Simulation summary

InHf2C MAX phase was studied in PBEsol, where its net moment equals 0.00 μB/atom.

Within LDA, MgCa [Pm-3m, No. 221] is found to have a density of 1.86 g/cm³ and a states at Fermi level of 0.86 per eV per atom.

Within HSE06, YTl2LiCl6 [R-3, No. 148] is found to have a calculated band gap of 5.25 eV.

Within r2SCAN+rVV10, In2Ba7SbN2 [Cmmm, No. 65] is found to have a density of 5.56 g/cm³, an energy above competing phases of 34 meV/atom, a cohesive energy of 3.57 eV/atom and a states at Fermi level of 0.31 per eV per atom.

RbF3 [R-3m, No. 166] was studied in r2SCAN+rVV10, where its change of the mean refractive index with pressure equals 20.78 10⁻³ per GPa, its largest stress-optic coefficient equals 39.52 per TPa, its largest acousto-optic figure of merit for longitudinal sound equals 51.4 10⁻¹⁵ s³/kg and its largest Brillouin figure n⁷p²/ρv equals 567.6 10⁻⁹ m² s/kg.

BiCsF6 [R-3, No. 148] was studied in r2SCAN+rVV10, where its density equals 5.34 g/cm³, its energy above competing phases equals -123 meV/atom and its cohesive energy equals 3.53 eV/atom.

Within r2SCAN+rVV10, GaSr2N2I [R-3m, No. 166] is found to have a net moment of 0.00 μB/atom.

Within r2SCAN+rVV10, Ir2KAs2 [I4/mmm, No. 139] is found to have a volume of 21.1 Å³/atom.

La2S3O12 [C2/c, No. 15] was studied in r2SCAN, of the electrons alone, at long wavelengths, where its refractive index equals 1.656 and its birefringence equals 0.051.

ordered In0.5Ga0.5I [Amm2, No. 38] was studied in HSE06, where its calculated least direct gap equals 1.76 eV.

Within r2SCAN, of the electrons alone, at long wavelengths, HgLi4P2 [Immm, No. 71] is found to have a birefringence of 0.622 and a refractive index of 2.267.

Within DD-r2SCANH with spin-orbit coupling, schafarzikite-type MgSb2O4 is found to have a calculated band gap of 4.24 eV.